Computed values

Formula; System; Functional; Remark; Result
vacant O site near the boundary between non-crystalline HfO2 and non-crystalline In3GaZn2O8; 6.4 angstroms inside the In3GaZn2O8 (amorphous) from interface 1; HSE; "one site in one model; one charge is only metastable; the glass itself may hold the carrier; a lower structure may be missing; this method missed its lab check"; (+2/0) charge transition level above the a-In3GaZn2O8 VBM 2.84 eV
Al replacing In, plus added H, near the interface of an amorphous Al2O3 layer on amorphous In3GaZn2O8; 2.3 angstroms inside the In3GaZn2O8 (amorphous) from interface 1; TASK; "one site in one model; one charge is only metastable; the glass itself may hold the carrier; the same calculation in HSE06 missed its lab check"; "(+1/0) charge transition level above the a-In3GaZn2O8 VBM 3.01 eV; (+1/-1) charge transition level above the a-In3GaZn2O8 VBM 2.42 eV"